Q: What does r²SCAN give for an O atom (bonded to 2 In and 2 Zn at 1.92 to 2.46 Å) in a-InGaZnO₄ (low density, 4.75 g/cc) (pristine structure from quench run 2) (remark: such values missed their lab check; a learned potential made the glass)?
A: The C_Q (e²qQ/h) of ¹⁷O is 3.66 MHz and the EFG asymmetry parameter η is 0.31.